Relaxed structures from a DFT study of Ta on Si's site at the threading edge (a-type) dislocation in SiC (P63mc)

They can include metastable forms and reference structures, such as a clean host or a free molecule. Learned potentials proposed many of the starting structures, and made any amorphous part.

The defect in the dipole's cell (C240Si239Ta, charge +1), relaxed in r2SCAN:
480
Lattice="13.9724 -16.1839 0.0157 16.7774 16.1839 -0.0009 0 0 10.0766" pbc="T T T"
Si 3.003 -3.272 0.005
Si 8.899 -3.328 0.009
Si 11.848 -3.198 0.009
Si 9.945 -0.522 0.008
Si 12.962 -0.449 0.009
Si 16.021 -0.398 0.017
Si 26.495 -0.403 0.015
Si 23.331 -0.279 0.035
Si 4.051 2.107 0.012
Si 7.654 2.099 0.025
Si 10.855 2.243 0.006
Si 9.014 4.914 0.003
Si 16.805 13.045 0
Si 4.8 -0.775 0.077
Si 7.106 -0.8 0.111
Si 19.173 -0.275 0.078
C 5.953 -3.475 1.848
C 19.721 2.592 1.824
C 22.662 2.562 1.823
C 14.848 -13.968 1.899
C 13.501 -11.275 1.897
C 16.632 -11.316 1.908
C 10.439 -11.242 1.886
C 9.007 -8.582 1.88
C 12.041 -8.601 1.891
C 15.117 -8.592 1.901
C 18.231 -8.572 1.907
C 21.332 -8.539 1.911
C 7.483 -6.007 1.875
C 10.504 -5.956 1.886
C 13.528 -5.905 1.896
C 16.611 -5.853 1.9
C 19.743 -5.744 1.912
C 22.882 -5.734 1.909
C 8.902 -3.358 1.885
C 3.015 -3.268 1.886
C 11.849 -3.221 1.897
C 14.879 -3.17 1.9
C 18.002 -3.073 1.905
C 24.586 -3.057 1.907
C 21.298 -2.943 1.895
C 7.285 -0.752 1.939
C 4.668 -0.687 1.926
C 1.829 -0.496 1.875
C 10.032 -0.541 1.887
C 12.976 -0.458 1.895
C 15.999 -0.406 1.904
C 26.513 -0.408 1.905
C 29.58 -0.444 1.899
C 23.394 -0.245 1.937
C 4.113 2.093 1.897
C 7.517 2.061 1.906
C 10.788 2.216 1.897
C 13.896 2.293 1.889
C 25.514 2.328 1.877
C 28.521 2.253 1.891
C 16.884 2.369 1.874
C 5.824 4.814 1.895
C 8.983 4.889 1.903
C 12.109 4.976 1.894
C 15.168 5.027 1.885
C 18.155 5.11 1.87
C 21.185 5.142 1.872
C 24.219 5.057 1.869
C 10.467 7.681 1.895
C 13.563 7.699 1.888
C 16.609 7.717 1.881
C 19.648 7.693 1.875
C 22.725 7.653 1.874
C 21.196 10.215 1.872
C 18.171 10.329 1.881
C 12.046 10.397 1.889
C 15.131 10.379 1.885
C 16.809 13.03 1.886
C 13.75 13.065 1.888
C 19.091 -0.225 1.971
Si 13.215 -14.86 2.526
Si 11.928 -12.158 2.524
Si 15.022 -12.186 2.524
Si 10.506 -9.484 2.522
Si 13.566 -9.495 2.526
Si 16.67 -9.5 2.527
Si 19.79 -9.512 2.527
Si 9.002 -6.85 2.522
Si 5.946 -6.814 2.519
Si 12.027 -6.835 2.524
Si 15.088 -6.792 2.526
Si 18.203 -6.727 2.528
Si 21.318 -6.679 2.531
Si 4.444 -4.25 2.514
Si 7.451 -4.291 2.515
Si 10.416 -4.206 2.523
Si 13.403 -4.121 2.526
Si 16.492 -4.048 2.526
Si 26.121 -3.995 2.533
Si 19.689 -3.881 2.532
Si 22.927 -3.893 2.539
Si 5.969 -1.776 2.511
Si 8.72 -1.612 2.523
Si 3.183 -1.508 2.533
Si 11.568 -1.437 2.522
Si 14.562 -1.383 2.52
Si 17.673 -1.282 2.516
Si 24.868 -1.279 2.539
Si 27.989 -1.344 2.531
Si 5.73 0.962 2.469
Si 9.294 1.183 2.507
Si 2.375 1.252 2.505
Si 12.448 1.318 2.516
Si 15.487 1.378 2.514
Si 26.935 1.364 2.524
Si 18.438 1.493 2.493
Si 23.961 1.486 2.515
Si 21.181 1.872 2.543
Si 4.215 3.909 2.502
Si 7.426 3.895 2.502
Si 10.599 4.02 2.513
Si 13.688 4.087 2.516
Si 16.71 4.146 2.511
Si 25.666 4.091 2.518
Si 19.678 4.298 2.512
Si 22.686 4.273 2.513
Si 8.93 6.726 2.517
Si 12.035 6.782 2.518
Si 15.102 6.807 2.517
Si 18.126 6.845 2.516
Si 24.244 6.785 2.517
Si 21.181 6.857 2.517
Si 19.661 9.417 2.518
Si 10.47 9.507 2.517
Si 13.581 9.488 2.517
Si 16.635 9.473 2.518
Si 15.248 12.15 2.518
Si 18.261 12.078 2.52
Si 17.055 14.804 2.516
Ta 21.411 -0.9 2.62
C 5.951 -1.865 4.327
C 21.179 1.753 4.292
C 13.262 -14.867 4.426
C 11.946 -12.169 4.419
C 15.039 -12.189 4.424
C 10.509 -9.498 4.413
C 13.573 -9.502 4.421
C 16.676 -9.499 4.429
C 19.792 -9.522 4.436
C 9.001 -6.867 4.404
C 5.941 -6.829 4.399
C 12.025 -6.849 4.416
C 15.085 -6.799 4.426
C 18.208 -6.724 4.435
C 21.32 -6.685 4.438
C 4.438 -4.28 4.386
C 7.451 -4.324 4.391
C 10.411 -4.234 4.405
C 13.383 -4.137 4.42
C 16.479 -4.057 4.431
C 26.146 -4.009 4.435
C 19.71 -3.843 4.446
C 8.744 -1.69 4.403
C 3.227 -1.53 4.407
C 11.522 -1.466 4.417
C 14.495 -1.409 4.417
C 28.047 -1.359 4.425
C 17.566 -1.33 4.405
C 24.951 -1.305 4.424
C 5.668 1.049 4.416
C 9.266 1.18 4.424
C 2.412 1.256 4.417
C 12.392 1.307 4.422
C 26.982 1.349 4.418
C 15.423 1.368 4.417
C 24 1.436 4.404
C 18.343 1.529 4.402
C 4.218 3.92 4.412
C 7.416 3.869 4.417
C 10.583 4.008 4.417
C 13.666 4.072 4.417
C 16.688 4.139 4.41
C 25.673 4.068 4.412
C 22.683 4.229 4.391
C 19.674 4.257 4.392
C 8.923 6.711 4.42
C 12.029 6.77 4.418
C 15.097 6.796 4.412
C 18.125 6.827 4.4
C 21.178 6.837 4.394
C 24.24 6.768 4.401
C 19.659 9.401 4.396
C 10.474 9.494 4.422
C 13.588 9.477 4.415
C 16.642 9.461 4.406
C 15.274 12.137 4.41
C 18.279 12.066 4.4
C 17.108 14.787 4.411
C 22.951 -3.916 4.45
C 21.814 -1.181 4.477
Si 14.881 -13.973 5.048
Si 10.451 -11.256 5.043
Si 13.515 -11.283 5.044
Si 16.638 -11.321 5.041
Si 9.005 -8.595 5.042
Si 12.042 -8.613 5.043
Si 15.116 -8.601 5.045
Si 18.233 -8.582 5.047
Si 21.331 -8.554 5.049
Si 7.478 -6.026 5.041
Si 10.495 -5.976 5.043
Si 13.515 -5.919 5.045
Si 16.601 -5.865 5.048
Si 19.75 -5.752 5.05
Si 5.948 -3.52 5.046
Si 8.889 -3.415 5.048
Si 3.041 -3.283 5.034
Si 11.816 -3.241 5.044
Si 14.843 -3.187 5.046
Si 4.783 -0.706 5.002
Si 26.595 -0.416 5.047
Si 23.518 -0.306 5.034
Si 7.502 2.018 5.04
Si 4.112 2.107 5.023
Si 10.753 2.21 5.041
Si 28.559 2.242 5.047
Si 13.842 2.284 5.046
Si 25.544 2.301 5.048
Si 19.735 2.527 5.039
Si 22.651 2.486 5.03
Si 5.822 4.801 5.032
Si 8.971 4.865 5.03
Si 12.093 4.964 5.037
Si 15.148 5.023 5.039
Si 24.218 5.037 5.04
Si 18.152 5.095 5.04
Si 21.185 5.117 5.028
Si 22.72 7.64 5.037
Si 10.466 7.664 5.035
Si 13.562 7.691 5.037
Si 16.612 7.708 5.037
Si 19.649 7.683 5.035
Si 21.194 10.201 5.038
Si 18.183 10.322 5.035
Si 12.062 10.384 5.037
Si 15.147 10.37 5.037
Si 16.845 13.021 5.036
Si 13.792 13.057 5.035
Si 22.895 -5.761 5.052
Si 17.978 -3.092 5.056
Si 24.635 -3.074 5.055
Si 21.382 -2.959 5.082
Si 7.256 -1.01 5.095
Si 9.955 -0.559 5.066
Si 1.909 -0.505 5.057
Si 12.89 -0.471 5.051
Si 29.652 -0.453 5.054
Si 15.857 -0.393 5.057
Si 18.659 -0.116 5.116
Si 16.81 2.389 5.056
C 14.867 -13.968 6.942
C 13.506 -11.271 6.934
C 16.629 -11.311 6.937
C 10.444 -11.244 6.928
C 9.008 -8.573 6.92
C 12.041 -8.595 6.93
C 15.116 -8.59 6.937
C 18.233 -8.582 6.946
C 21.333 -8.55 6.948
C 7.483 -5.995 6.915
C 10.494 -5.943 6.924
C 13.519 -5.899 6.934
C 16.609 -5.855 6.944
C 19.746 -5.75 6.948
C 5.949 -3.498 6.906
C 3.035 -3.28 6.903
C 8.867 -3.346 6.914
C 11.812 -3.218 6.927
C 14.857 -3.169 6.936
C 17.995 -3.08 6.948
C 5.127 -0.784 6.876
C 6.767 -0.806 6.89
C 2.031 -0.51 6.939
C 9.804 -0.547 6.943
C 12.87 -0.466 6.936
C 29.674 -0.451 6.941
C 15.91 -0.414 6.938
C 26.595 -0.418 6.937
C 18.944 -0.321 6.9
C 23.547 -0.331 6.911
C 4.11 2.112 6.927
C 7.588 2.09 6.938
C 10.8 2.23 6.937
C 28.545 2.248 6.936
C 13.882 2.292 6.936
C 25.526 2.306 6.93
C 16.873 2.356 6.936
C 19.752 2.568 6.894
C 22.639 2.552 6.886
C 5.833 4.795 6.933
C 8.998 4.901 6.925
C 12.113 4.985 6.929
C 15.169 5.029 6.926
C 18.164 5.114 6.913
C 24.214 5.064 6.914
C 21.185 5.175 6.893
C 10.469 7.684 6.931
C 13.567 7.704 6.927
C 16.614 7.724 6.919
C 19.647 7.71 6.91
C 22.725 7.673 6.912
C 21.194 10.224 6.911
C 18.179 10.337 6.914
C 12.049 10.399 6.931
C 15.142 10.385 6.924
C 16.841 13.032 6.919
C 13.772 13.067 6.925
C 22.876 -5.734 6.951
C 24.589 -3.06 6.951
C 21.296 -2.881 6.972
Si 4.574 -2.493 7.545
Si 22.338 0.857 7.541
Si 21.203 3.485 7.539
Si 16.524 -13.113 7.57
Si 13.361 -13.048 7.568
Si 11.995 -10.366 7.564
Si 15.084 -10.393 7.565
Si 18.229 -10.437 7.568
Si 8.973 -10.305 7.561
Si 7.491 -7.708 7.56
Si 10.524 -7.698 7.563
Si 13.568 -7.691 7.564
Si 16.66 -7.678 7.567
Si 19.774 -7.621 7.569
Si 22.875 -7.59 7.572
Si 5.954 -5.18 7.562
Si 8.961 -5.091 7.566
Si 11.966 -5.003 7.563
Si 15.019 -4.97 7.565
Si 18.127 -4.9 7.567
Si 24.484 -4.863 7.57
Si 21.303 -4.79 7.574
Si 7.337 -2.543 7.569
Si 10.242 -2.328 7.565
Si 13.252 -2.258 7.564
Si 16.323 -2.209 7.568
Si 26.251 -2.19 7.569
Si 19.504 -2.089 7.563
Si 23.067 -2.079 7.575
Si 3.753 0.34 7.567
Si 8.085 0.337 7.587
Si 0.558 0.445 7.56
Si 11.23 0.453 7.572
Si 14.287 0.513 7.575
Si 25.162 0.544 7.569
Si 28.208 0.481 7.571
Si 17.286 0.599 7.593
Si 20.12 0.889 7.553
Si 5.841 2.925 7.571
Si 9.128 3.093 7.56
Si 12.281 3.194 7.564
Si 27.082 3.179 7.566
Si 15.322 3.257 7.57
Si 24.143 3.336 7.551
Si 18.259 3.387 7.556
Si 7.39 5.771 7.555
Si 10.522 5.862 7.556
Si 13.617 5.919 7.559
Si 16.644 5.975 7.558
Si 19.662 5.997 7.555
Si 22.72 5.963 7.556
Si 21.189 8.514 7.557
Si 12.02 8.599 7.556
Si 15.097 8.614 7.556
Si 18.141 8.596 7.555
Si 19.725 11.161 7.555
Si 13.63 11.287 7.555
Si 16.7 11.264 7.555
Si 18.419 13.902 7.555
Si 15.376 13.96 7.554
C 8.962 -10.299 9.441
C 7.494 -7.693 9.44
C 5.959 -5.15 9.433
C 8.979 -5.073 9.449
C 4.517 -2.478 9.428
C 7.396 -2.501 9.436
C 3.562 0.368 9.435
C 8.286 0.377 9.444
C 20.413 0.884 9.439
C 22.042 0.872 9.43
C 27.043 3.191 9.45
C 24.113 3.342 9.416
C 18.297 3.389 9.418
C 21.204 3.533 9.403
C 16.658 5.979 9.442
C 19.665 6.013 9.433
C 22.723 5.979 9.432
C 21.194 8.525 9.438
C 15.095 8.622 9.448
C 18.137 8.602 9.442
C 19.71 11.166 9.444
C 16.682 11.274 9.448
C 18.367 13.913 9.446
C 15.325 13.969 9.449
C 14.429 -15.726 9.46
C 16.494 -13.103 9.473
C 13.322 -13.038 9.462
C 11.982 -10.356 9.455
C 15.074 -10.384 9.466
C 18.23 -10.435 9.474
C 10.527 -7.688 9.45
C 13.571 -7.678 9.461
C 16.665 -7.668 9.468
C 19.773 -7.607 9.475
C 22.876 -7.58 9.477
C 11.984 -4.984 9.458
C 15.039 -4.953 9.463
C 18.142 -4.881 9.469
C 24.467 -4.853 9.471
C 21.303 -4.783 9.474
C 10.296 -2.302 9.454
C 13.307 -2.239 9.46
C 16.379 -2.189 9.467
C 26.197 -2.182 9.469
C 19.56 -2.066 9.479
C 23.005 -2.075 9.483
C 11.347 0.475 9.453
C 14.397 0.527 9.462
C 28.119 0.491 9.463
C 17.462 0.594 9.473
C 25.023 0.556 9.467
C 5.847 2.885 9.468
C 9.165 3.11 9.467
C 12.328 3.209 9.46
C 15.373 3.268 9.452
C 7.393 5.776 9.462
C 10.536 5.875 9.461
C 13.633 5.928 9.453
C 12.018 8.608 9.455
C 13.611 11.297 9.451
Si 19.819 2.572 10.043
Si 22.587 2.557 10.041
Si 14.817 -13.963 10.086
Si 13.487 -11.264 10.084
Si 16.613 -11.307 10.088
Si 10.427 -11.231 10.08
Si 9.003 -8.563 10.079
Si 12.037 -8.586 10.082
Si 15.112 -8.583 10.084
Si 18.231 -8.579 10.086
Si 21.333 -8.544 10.089
Si 7.484 -5.972 10.08
Si 10.503 -5.934 10.082
Si 13.529 -5.887 10.082
Si 16.617 -5.845 10.083
Si 19.744 -5.753 10.087
Si 22.877 -5.735 10.086
Si 5.95 -3.433 10.063
Si 14.89 -3.153 10.084
Si 18.024 -3.063 10.082
Si 24.562 -3.046 10.087
Si 21.292 -2.921 10.074
Si 1.899 -0.498 10.069
Si 29.59 -0.441 10.089
Si 13.939 2.307 10.081
Si 25.474 2.327 10.075
Si 28.495 2.258 10.083
Si 16.94 2.375 10.074
Si 5.833 4.793 10.072
Si 12.134 4.997 10.078
Si 15.19 5.044 10.076
Si 18.186 5.122 10.069
Si 24.2 5.069 10.069
Si 21.19 5.199 10.075
Si 10.477 7.692 10.075
Si 13.572 7.715 10.075
Si 16.618 7.731 10.074
Si 19.651 7.727 10.075
Si 22.73 7.688 10.075
Si 21.199 10.246 10.076
Si 18.169 10.344 10.076
Si 12.042 10.41 10.072
Si 15.131 10.394 10.074
Si 13.739 13.079 10.074

The defect in the dipole's cell (C240Si239Ta, charge +1), relaxed in r2SCAN:
480
Lattice="13.9724 -16.1839 0.0157 16.7774 16.1839 -0.0009 0 0 10.0766" pbc="T T T"
Si 3.009 -3.267 0.006
Si 8.909 -3.332 0.008
Si 11.86 -3.202 0.007
Si 9.96 -0.527 0.007
Si 26.484 -0.412 0.015
Si 23.316 -0.302 0.029
Si 4.044 2.108 0.011
Si 7.654 2.094 0.023
Si 9.013 4.907 0.001
Si 16.809 13.046 0
Si 4.811 -0.771 0.075
Si 7.121 -0.803 0.111
Si 19.181 -0.257 0.073
C 5.962 -3.47 1.85
C 19.712 2.619 1.827
C 14.832 -13.968 1.901
C 10.418 -11.256 1.892
C 13.488 -11.278 1.9
C 16.623 -11.314 1.909
C 8.998 -8.594 1.884
C 12.036 -8.609 1.894
C 15.116 -8.591 1.902
C 18.234 -8.569 1.908
C 21.333 -8.545 1.91
C 7.487 -6.008 1.876
C 10.508 -5.965 1.887
C 13.535 -5.907 1.896
C 16.623 -5.846 1.901
C 22.893 -5.757 1.907
C 19.761 -5.734 1.913
C 8.916 -3.368 1.883
C 3.023 -3.261 1.887
C 11.863 -3.228 1.895
C 14.899 -3.168 1.896
C 18.034 -3.059 1.899
C 24.603 -3.08 1.905
C 21.372 -2.935 1.903
C 7.311 -0.765 1.934
C 4.681 -0.678 1.927
C 1.83 -0.493 1.877
C 10.049 -0.549 1.886
C 12.992 -0.461 1.89
C 16.009 -0.393 1.89
C 26.496 -0.418 1.907
C 29.573 -0.446 1.901
C 23.358 -0.322 1.933
C 19.01 -0.136 1.934
C 4.098 2.099 1.897
C 7.506 2.055 1.904
C 10.785 2.209 1.893
C 28.497 2.246 1.896
C 13.892 2.294 1.88
C 25.468 2.297 1.888
C 16.857 2.399 1.858
C 22.59 2.5 1.861
C 5.819 4.812 1.895
C 8.98 4.882 1.901
C 12.106 4.971 1.89
C 15.159 5.037 1.879
C 24.192 5.032 1.877
C 18.143 5.127 1.866
C 21.18 5.149 1.876
C 10.469 7.671 1.893
C 13.562 7.699 1.886
C 16.605 7.727 1.879
C 19.648 7.7 1.877
C 22.725 7.654 1.876
C 21.201 10.22 1.874
C 18.175 10.336 1.882
C 12.051 10.387 1.889
C 15.133 10.382 1.885
C 16.813 13.034 1.887
C 13.755 13.063 1.888
Si 13.198 -14.862 2.53
Si 11.912 -12.164 2.528
Si 15.011 -12.186 2.526
Si 10.497 -9.493 2.526
Si 13.563 -9.497 2.528
Si 16.668 -9.497 2.528
Si 19.788 -9.515 2.527
Si 9.003 -6.858 2.523
Si 5.95 -6.812 2.521
Si 12.032 -6.84 2.525
Si 15.096 -6.788 2.526
Si 18.212 -6.721 2.529
Si 21.324 -6.689 2.533
Si 7.46 -4.292 2.515
Si 4.452 -4.244 2.515
Si 10.429 -4.214 2.522
Si 13.42 -4.12 2.524
Si 16.516 -4.035 2.526
Si 26.135 -4.009 2.534
Si 19.713 -3.869 2.54
Si 22.97 -3.942 2.54
Si 5.985 -1.768 2.51
Si 8.741 -1.625 2.52
Si 3.192 -1.5 2.534
Si 11.588 -1.442 2.52
Si 14.583 -1.379 2.519
Si 17.678 -1.271 2.517
Si 24.875 -1.312 2.546
Si 27.982 -1.349 2.535
Si 5.701 0.983 2.473
Si 9.291 1.169 2.505
Si 2.361 1.256 2.507
Si 12.45 1.314 2.512
Si 15.482 1.384 2.509
Si 23.91 1.445 2.544
Si 26.908 1.354 2.532
Si 18.4 1.562 2.491
Si 4.205 3.914 2.503
Si 7.421 3.891 2.501
Si 10.597 4.013 2.51
Si 13.685 4.086 2.511
Si 25.641 4.07 2.526
Si 16.696 4.165 2.509
Si 19.664 4.332 2.514
Si 22.657 4.251 2.529
Si 8.93 6.717 2.517
Si 12.036 6.774 2.516
Si 15.099 6.812 2.515
Si 24.232 6.77 2.522
Si 18.121 6.86 2.516
Si 21.182 6.865 2.521
Si 19.664 9.425 2.52
Si 10.481 9.49 2.518
Si 13.586 9.485 2.517
Si 16.637 9.48 2.518
Si 18.267 12.085 2.521
Si 15.253 12.151 2.519
Si 17.054 14.807 2.517
Si 21.778 -1.231 2.648
Si 21.102 1.879 2.633
C 5.964 -1.857 4.327
C 13.243 -14.867 4.428
C 11.932 -12.173 4.423
C 15.029 -12.189 4.426
C 10.503 -9.505 4.417
C 13.572 -9.502 4.423
C 16.675 -9.498 4.43
C 19.792 -9.526 4.436
C 9.004 -6.873 4.406
C 12.033 -6.852 4.417
C 5.947 -6.823 4.401
C 15.096 -6.791 4.427
C 18.217 -6.725 4.436
C 21.327 -6.695 4.439
C 4.445 -4.272 4.387
C 7.461 -4.323 4.391
C 10.426 -4.241 4.405
C 13.403 -4.133 4.419
C 16.508 -4.034 4.431
C 26.149 -4.012 4.435
C 19.729 -3.858 4.447
C 22.964 -3.938 4.45
C 8.768 -1.701 4.401
C 3.234 -1.521 4.409
C 11.551 -1.468 4.415
C 14.551 -1.395 4.414
C 28.028 -1.357 4.428
C 17.679 -1.268 4.392
C 24.901 -1.311 4.43
C 5.648 1.061 4.416
C 9.269 1.172 4.422
C 2.399 1.26 4.418
C 12.401 1.303 4.416
C 26.949 1.343 4.424
C 15.436 1.366 4.406
C 23.941 1.418 4.42
C 18.352 1.584 4.387
C 21.068 1.637 4.384
C 4.21 3.923 4.412
C 7.413 3.864 4.415
C 10.584 4.002 4.414
C 13.668 4.07 4.411
C 25.65 4.054 4.419
C 16.683 4.151 4.406
C 22.65 4.202 4.405
C 19.658 4.327 4.391
C 8.924 6.704 4.419
C 12.031 6.764 4.416
C 15.095 6.802 4.409
C 24.231 6.754 4.407
C 18.116 6.853 4.399
C 21.18 6.854 4.398
C 19.662 9.413 4.397
C 10.48 9.483 4.422
C 13.591 9.478 4.414
C 16.642 9.474 4.405
C 15.275 12.143 4.411
C 18.284 12.075 4.4
C 17.103 14.792 4.413
C 21.635 -1.161 4.469
Ta 19.453 -0.189 4.836
Si 14.867 -13.972 5.049
Si 10.434 -11.264 5.048
Si 13.505 -11.285 5.046
Si 16.631 -11.319 5.042
Si 8.998 -8.604 5.045
Si 12.04 -8.617 5.045
Si 15.118 -8.597 5.045
Si 18.234 -8.583 5.048
Si 21.333 -8.562 5.049
Si 7.483 -6.025 5.042
Si 10.502 -5.982 5.044
Si 13.525 -5.916 5.045
Si 16.616 -5.853 5.048
Si 5.958 -3.516 5.045
Si 8.905 -3.423 5.048
Si 3.048 -3.275 5.035
Si 11.833 -3.244 5.042
Si 14.866 -3.173 5.042
Si 4.796 -0.695 5.002
Si 12.93 -0.474 5.044
Si 15.972 -0.396 5.03
Si 23.429 -0.325 5.04
Si 7.498 2.012 5.04
Si 4.101 2.112 5.024
Si 10.759 2.202 5.037
Si 13.855 2.278 5.038
Si 16.824 2.384 5.039
Si 22.569 2.452 5.043
Si 19.7 2.618 5.031
Si 5.818 4.798 5.032
Si 8.971 4.857 5.028
Si 12.095 4.957 5.033
Si 15.146 5.026 5.035
Si 24.191 5.019 5.046
Si 18.134 5.125 5.038
Si 21.178 5.14 5.035
Si 22.721 7.648 5.041
Si 10.469 7.654 5.034
Si 13.562 7.69 5.035
Si 16.606 7.723 5.036
Si 19.647 7.695 5.036
Si 21.199 10.209 5.039
Si 18.185 10.331 5.035
Si 12.065 10.379 5.038
Si 15.147 10.376 5.037
Si 16.847 13.026 5.037
Si 13.79 13.057 5.037
Si 19.759 -5.758 5.05
Si 22.903 -5.775 5.055
Si 18.017 -3.059 5.053
Si 24.632 -3.087 5.059
Si 21.393 -2.973 5.07
Si 7.281 -1.027 5.099
Si 9.978 -0.566 5.062
Si 1.909 -0.501 5.057
Si 29.641 -0.452 5.056
Si 26.566 -0.422 5.052
Si 28.537 2.238 5.051
Si 25.503 2.287 5.056
C 18.991 -0.33 6.849
C 14.856 -13.969 6.943
C 10.431 -11.251 6.933
C 13.497 -11.274 6.936
C 16.623 -11.311 6.938
C 9.004 -8.578 6.924
C 12.038 -8.6 6.932
C 15.116 -8.589 6.938
C 18.234 -8.583 6.946
C 21.334 -8.557 6.948
C 7.488 -5.995 6.916
C 10.499 -5.947 6.925
C 13.526 -5.9 6.934
C 16.62 -5.85 6.944
C 19.755 -5.753 6.95
C 5.957 -3.495 6.906
C 3.041 -3.274 6.904
C 8.877 -3.35 6.914
C 11.826 -3.221 6.926
C 14.875 -3.168 6.933
C 18.021 -3.072 6.949
C 5.136 -0.781 6.875
C 6.779 -0.807 6.888
C 9.821 -0.552 6.939
C 2.03 -0.508 6.939
C 12.894 -0.471 6.93
C 29.665 -0.452 6.943
C 15.949 -0.422 6.916
C 26.578 -0.424 6.94
C 23.518 -0.344 6.916
C 4.103 2.113 6.927
C 7.59 2.087 6.937
C 10.805 2.224 6.933
C 28.528 2.244 6.939
C 13.889 2.288 6.927
C 25.504 2.296 6.939
C 16.881 2.358 6.922
C 19.743 2.599 6.897
C 22.621 2.551 6.898
C 5.83 4.791 6.933
C 8.998 4.895 6.923
C 12.114 4.98 6.925
C 15.168 5.032 6.922
C 18.156 5.129 6.914
C 24.201 5.058 6.922
C 21.18 5.186 6.9
C 10.471 7.677 6.93
C 13.567 7.704 6.925
C 16.611 7.733 6.918
C 19.646 7.719 6.911
C 22.724 7.678 6.915
C 21.197 10.229 6.912
C 18.181 10.344 6.915
C 12.052 10.395 6.931
C 15.143 10.389 6.924
C 16.843 13.036 6.92
C 13.772 13.066 6.926
C 22.882 -5.746 6.954
C 24.591 -3.07 6.953
C 21.317 -2.901 6.97
Si 4.582 -2.489 7.546
Si 17.332 0.589 7.54
Si 20.117 0.913 7.549
Si 13.348 -13.051 7.57
Si 16.515 -13.113 7.571
Si 11.985 -10.371 7.567
Si 15.078 -10.393 7.567
Si 18.226 -10.439 7.568
Si 8.962 -10.311 7.566
Si 7.491 -7.707 7.563
Si 10.522 -7.702 7.565
Si 13.567 -7.692 7.565
Si 16.662 -7.676 7.567
Si 19.776 -7.624 7.569
Si 5.959 -5.177 7.563
Si 8.967 -5.094 7.567
Si 11.972 -5.006 7.563
Si 15.028 -4.968 7.564
Si 18.139 -4.895 7.566
Si 24.487 -4.873 7.571
Si 21.314 -4.797 7.577
Si 7.348 -2.546 7.569
Si 10.255 -2.332 7.564
Si 13.269 -2.26 7.56
Si 16.345 -2.204 7.559
Si 26.248 -2.197 7.57
Si 19.541 -2.095 7.569
Si 23.067 -2.094 7.574
Si 3.756 0.341 7.567
Si 8.098 0.335 7.586
Si 0.553 0.445 7.561
Si 11.249 0.448 7.567
Si 14.318 0.509 7.558
Si 25.139 0.531 7.571
Si 28.196 0.476 7.573
Si 22.328 0.86 7.56
Si 5.839 2.922 7.57
Si 9.131 3.087 7.558
Si 12.287 3.188 7.557
Si 27.063 3.17 7.571
Si 15.327 3.255 7.557
Si 24.123 3.33 7.561
Si 18.248 3.401 7.554
Si 21.194 3.497 7.55
Si 7.389 5.765 7.554
Si 10.523 5.855 7.554
Si 13.615 5.916 7.555
Si 16.637 5.984 7.556
Si 19.656 6.007 7.557
Si 22.715 5.968 7.562
Si 21.189 8.52 7.558
Si 8.905 8.584 7.556
Si 12.02 8.593 7.555
Si 15.095 8.618 7.556
Si 18.14 8.603 7.555
Si 19.728 11.166 7.556
Si 13.631 11.286 7.556
Si 16.701 11.268 7.555
Si 18.422 13.904 7.555
Si 15.376 13.96 7.555
C 8.949 -10.307 9.447
C 7.493 -7.693 9.442
C 5.963 -5.148 9.434
C 8.984 -5.077 9.449
C 4.525 -2.475 9.429
C 7.405 -2.504 9.434
C 3.564 0.367 9.436
C 8.297 0.374 9.442
C 11.36 0.47 9.449
C 14.413 0.525 9.45
C 17.478 0.6 9.44
C 20.412 0.898 9.438
C 22.036 0.863 9.443
C 15.372 3.273 9.439
C 24.09 3.329 9.435
C 18.292 3.401 9.418
C 21.201 3.54 9.414
C 13.63 5.928 9.449
C 16.651 5.987 9.439
C 19.661 6.02 9.435
C 22.719 5.982 9.437
C 21.194 8.529 9.44
C 15.092 8.625 9.447
C 18.136 8.608 9.443
C 19.714 11.171 9.445
C 16.684 11.277 9.449
C 18.37 13.915 9.446
C 15.326 13.967 9.45
C 14.424 -15.728 9.462
C 16.484 -13.104 9.474
C 13.307 -13.043 9.465
C 11.97 -10.363 9.459
C 15.066 -10.385 9.468
C 18.226 -10.437 9.475
C 10.523 -7.695 9.452
C 13.568 -7.682 9.462
C 16.666 -7.667 9.469
C 19.776 -7.608 9.476
C 22.877 -7.589 9.475
C 11.989 -4.989 9.458
C 15.047 -4.954 9.462
C 18.154 -4.879 9.469
C 24.472 -4.862 9.471
C 21.313 -4.783 9.482
C 10.307 -2.308 9.452
C 13.32 -2.243 9.457
C 16.397 -2.188 9.462
C 26.198 -2.19 9.47
C 19.589 -2.06 9.492
C 23.015 -2.09 9.479
C 25.005 0.54 9.473
C 28.108 0.484 9.466
C 5.842 2.882 9.467
C 9.165 3.105 9.465
C 12.329 3.205 9.454
C 27.022 3.18 9.457
C 7.391 5.77 9.462
C 10.535 5.869 9.458
C 12.018 8.604 9.454
C 13.612 11.295 9.451
Si 19.812 2.586 10.044
Si 14.806 -13.964 10.088
Si 13.477 -11.267 10.087
Si 16.606 -11.307 10.088
Si 10.412 -11.239 10.084
Si 8.997 -8.569 10.082
Si 12.033 -8.591 10.083
Si 15.11 -8.583 10.085
Si 18.231 -8.579 10.086
Si 21.333 -8.55 10.088
Si 7.488 -5.972 10.081
Si 10.507 -5.939 10.082
Si 13.535 -5.889 10.082
Si 16.625 -5.842 10.082
Si 19.752 -5.753 10.088
Si 22.883 -5.747 10.084
Si 5.957 -3.431 10.064
Si 14.906 -3.151 10.08
Si 18.043 -3.058 10.078
Si 24.571 -3.059 10.083
Si 21.321 -2.921 10.073
Si 1.9 -0.497 10.069
Si 12.979 -0.451 10.079
Si 16.042 -0.392 10.076
Si 29.584 -0.443 10.09
Si 10.859 2.237 10.078
Si 13.944 2.304 10.071
Si 25.451 2.311 10.083
Si 28.479 2.252 10.087
Si 16.938 2.377 10.056
Si 22.562 2.544 10.063
Si 5.829 4.789 10.072
Si 12.134 4.992 10.074
Si 15.187 5.046 10.07
Si 18.178 5.133 10.067
Si 24.185 5.06 10.076
Si 21.185 5.206 10.08
Si 10.478 7.684 10.073
Si 13.571 7.713 10.073
Si 16.615 7.738 10.073
Si 19.65 7.733 10.077
Si 22.729 7.691 10.078
Si 18.171 10.349 10.077
Si 21.202 10.25 10.078
Si 12.046 10.402 10.072
Si 15.133 10.395 10.074
Si 13.742 13.076 10.074
